| Formula | System | Theory | Remark | Transition level above valence band of InP (-1/-2) [eV] | Transition level below conduction band of InP (-1/-2) [eV] | Transition level above valence band of amorphous Al2O3 (-1/-2) [eV] | Transition level below conduction band of amorphous Al2O3 (-1/-2) [eV] | Transition level above valence band of InP (-1/-3) [eV] | Transition level below conduction band of InP (-1/-3) [eV] |
|---|---|---|---|---|---|---|---|---|---|
| In vacancy near the interface of Al<sub>2</sub>O<sub>3</sub> on In-terminated InP(001) | 1.2 Å into the InP from interface 1, the upper cation-terminated (001) face of InP against Al<sub>2</sub>O<sub>3</sub>, site bonded to 2 O + 2 P | DFT-HSE06 | one site in one model; one charge is only metastable; this method missed its lab check | 1.73 | -0.41 | 3.46 | 1.98 | 1.68 | -0.36 |